Calculated properties

Crystal; Case; Method; Remark; Ru–O distance in the transition state, breaking bond [angstrom]; abs(ν_imag) at the TS, rigid slab [cm^-1]; net Bader charge of the adsorbate at the transition state [e]; ΔZPE‡ (forward) [eV]
the reaction Ru(acac)2(CO)2* → Ru(acac)(CO)2* + acac* on Ru(0001) precovered with 15.7 Zn per nm²; 1.59 nm² cell, acac: acetylacetonate; rev-vdW-DF2; DFT didn't follow the whole path; 2.12; 49; -0.33; -0.07